diarsenic tritelluride (As2Te3) (R3c), orbitals: As Te | r2SCAN+D4 | As p contribution to the monolayer conduction band minimum 34 % | Te s-projected share of the lowest unoccupied states of the isolated monolayer 2 % | Te p contribution to the monolayer conduction band minimum 51 %
InRuO3 (P-1) | r2SCAN meta-GGA | theoretical density 7.43 g/cc | ΔE vs. competing phases 187 meV atom⁻¹ | cohesive energy per atom 4.72 eV atom⁻¹ | density of states at the Fermi level 0.06 per eV per atom
Cs3CaInSn3 (Pnma), (001) surface | r2SCAN meta-GGA | E_vac − E_VBM 2.37 eV
Dy3Mn2Si3 (Cmcm) | r2SCAN meta-GGA | theoretical density 7.22 g/cc | ΔE vs. competing phases -1 meV atom⁻¹ | density of states at the Fermi level 0.60 per eV per atom
barium hexagallate (BaGa12O19) (P6_3mc), (10-10) face | r2SCAN meta-GGA | E_vac − E_VBM 4.89 eV
SrGeO2 (P1) | r2SCAN meta-GGA | V/N 16.6 Å³/atom
CaMg3Te4 (P4/mmm) | r2SCAN+rVV10 | E_f -1.20 eV atom⁻¹
ZnSc2S4 (Imma) | r2SCAN meta-GGA | theoretical density 3.25 g/cc | ΔE vs. competing phases 29 meV atom⁻¹ | cohesive energy per atom 4.86 eV atom⁻¹